Computed values

We ran r²SCAN+rVV10 on a P4mm PbTiO3(001) ferroelectric capacitor with RuO2-terminated SrRuO3(001) top and bottom electrodes in short circuit (17 cation layers, PbO-terminated, -3% biaxial strain, cubic perovskite SrRuO3 strained to match the film, abrupt interfaces, single domain) (remark: this method missed its lab check; sensitive to spin; carriers spilled into the film in r2SCAN+rVV10, so barriers and fields reflect a pinned band edge, not the interface; includes any change in the interface's bonding) and found that its change in the electron barrier on polarization switching (pointing away from the electrode minus toward it) is 2.02 eV, its change in the electron barrier on polarization switching (pointing away from the electrode minus toward it, scaled to a thick film) is 2.32 eV and its effective screening length is 0.087 Å.